DFT results

RPBE predicts that S migration by the interstitial mechanism in Co (Fm-3m) (ferromagnetic) (remark: not checked against measurements) has an Em (3D diffusion, without ZPE) of 1.30 eV and a zero-point-corrected energy barrier to three-dimensional migration of 1.28 eV.

RPBE on rescaled r2SCAN geometries gives S_i migration in VSi2 (P6_222, No. 180) (along the migration path, S displaces a host Si atom and occupies its site) (remark: not checked against measurements; an unconverged hop may be higher; reaching this path from the most stable site may cost more) an Em (3D diffusion, without ZPE) of 0.60 eV and a 3D diffusion barrier with r2SCAN zero-point correction of 0.59 eV.

PBEsol on rescaled r2SCAN geometries gives O_i migration in MoN (Pnma, No. 62) (resting state: O_N + kicked-out N) (remark: not checked against measurements; the lowest interstitial has a host atom off its site, which may take a high barrier to reach; in the undisturbed crystal it would dissolve less, bind to vacancies much more strongly and perhaps move faster; the small cell strains the saddle, raising its energy; one hop wasn't confirmed by a DFT saddle, so a barrier may be higher; a lower path may have been missed; reaching this path from the most stable site may cost more) an Em (3D diffusion, without ZPE) of 3.28 eV and a 3D diffusion barrier with r2SCAN zero-point correction of 3.31 eV.

RPBE on rescaled r2SCAN geometries predicts that He_i migration in TiAl (P4/mmm, No. 123) (remark: not checked against measurements; run without spin, though r2SCAN would give the crystal moments) has an Em (3D diffusion, without ZPE) of 0.30 eV and a 3D diffusion barrier with r2SCAN zero-point correction of 0.28 eV.

RPBE on rescaled r2SCAN geometries gives Ar migration by the interstitial mechanism in Ti (P63/mmc) (remark: not checked against measurements) an Em (3D diffusion, without ZPE) of 0.88 eV and a 3D diffusion barrier with r2SCAN zero-point correction of 0.86 eV.

RPBE predicts that B_i migration in Fe (Im-3m, No. 229) (spin-polarized, FM order) (remark: this method missed its lab check on diffusivities) has an Em (3D diffusion, without ZPE) of 0.68 eV and a zero-point-corrected energy barrier to three-dimensional migration of 0.64 eV.

PBEsol on rescaled r2SCAN geometries gives Cl_i migration in Nb (Im-3m, No. 229) (remark: not checked against measurements) an Em (3D diffusion, without ZPE) of 1.09 eV and a 3D diffusion barrier with r2SCAN zero-point correction of 1.07 eV.

RPBE on rescaled r2SCAN geometries gives P_i migration in IrSi (Pnma, No. 62) (resting state: P_Si + kicked-out Si) (remark: not checked against measurements; the lowest interstitial has a host atom off its site, which may take a high barrier to reach; in the undisturbed crystal it would dissolve less, bind to vacancies more strongly and perhaps move faster; one hop wasn't confirmed by a DFT saddle, so a barrier may be higher) an Em (3D diffusion, without ZPE) of 1.50 eV and a 3D diffusion barrier with r2SCAN zero-point correction of 1.49 eV.

r²SCAN gives Ar_i migration in Ta2N (P-31m, No. 162) (remark: not checked against measurements; the lowest interstitial has a host atom off its site, which may take a high barrier to reach; in the undisturbed crystal it would dissolve less, bind to vacancies more strongly and perhaps move faster; the small cell strains the saddle, raising its energy) an Em (3D diffusion, without ZPE) of 1.37 eV and a zero-point-corrected energy barrier to three-dimensional migration of 1.37 eV.

RPBE on rescaled r2SCAN geometries predicts that P_i migration in CoAl (Pm-3m, No. 221) (remark: not checked against measurements; run without spin, though r2SCAN would give the crystal moments; the small cell strains the interstitial, raising its energy; the small cell strains the saddle, raising its energy) has an Em (3D diffusion, without ZPE) of 0.23 eV and a 3D diffusion barrier with r2SCAN zero-point correction of 0.21 eV.

RPBE on rescaled r2SCAN geometries predicts that Cl_i migration in Ta2AlC (P6_3/mmc, No. 194) (remark: not checked against measurements) has an Em (3D diffusion, without ZPE) of 5.89 eV and a 3D diffusion barrier with r2SCAN zero-point correction of 5.89 eV.

RPBE on rescaled r2SCAN geometries gives He migration by the interstitial mechanism in CoSi (P213) (remark: not checked against measurements) an Em (3D diffusion, without ZPE) of 0.24 eV and a 3D diffusion barrier with r2SCAN zero-point correction of 0.21 eV.